First-principles data

DFT (r2SCAN) run on CsLiI2 (P4/nmm), neutral I vacancy (6-fold site), 64-atom cell finished: average displacement of first-nearest-neighbor atoms away from the defect site = -0.237 Å, largest displacement of a host atom = 0.237 Å